DFT-HSE06 gives Nb4N5(100) [I4/m] (3.4 Å thick film) (remark: doubtful: it includes the strain energy of another functional's geometry) a surface energy of 1.82 J/m2.
DFT-HSE06 gives Pb2SnSSe2(100) [Imm2] (8.5 Å thick film) a surface energy of 0.18 J/m2.
PET-OMat-S (machine-learned potential) gives ThCr2Si2-type RbCo2Se2(100) (7.6 Å thick film) a surface energy of 0.36 J/m2.
DFT-PBEsol predicts that Cd3Hg2S2Te3(010) [Cm] (6.6 Å thick film) has a surface energy of 0.26 J/m2.